| Compound | System | Method | Remark | Shortest Sc-Sc bond length at the adsorbate/surface interface [angstrom] | d(C_ads–Sc_surf), shortest [angstrom] | d(O_ads–Sc_surf), shortest [angstrom] | d(H_ads–Sc_surf), shortest [angstrom] | max. C-C bond length (adsorbate) [angstrom] | Longest Sc-O bond length in the adsorbate [angstrom] |
|---|---|---|---|---|---|---|---|---|---|
| Sc(acac)3 adsorbed on Al/Sc-terminated Al3Sc(111) precovered with 10.3 Sc per nm² | 2.03 nm² cell, acac: acetylacetonate | rev-vdW-DF2 | the surface itself rearranges; it may split as it lands | 2.94 | 2.15 | 2.11 | 2.11 | 1.56 | 2.21 |